Formula & Case & Theory & Remark & ¹⁷O C_Q [MHz] \\
\hline
amorphous phase of In-Ga-Zn-O with 1:3:6 cation stoichiometry & O atom (bonded to 4 Zn; 2.88 Å from the defect) at an O vacancy holding two H (charge 0; as two H on metals; the missing O was bonded to 1 In, 1 Ga and 2 Zn; nearest metals Ga at 1.8 Å, Zn at 1.8 Å, Zn at 2.5 Å, In at 2.9 Å and Zn at 3.5 Å) & HSE06 on r2SCAN geometries & such values missed their lab check; a learned potential made the glass; includes a lasting rearrangement of the glass & 1.56 \\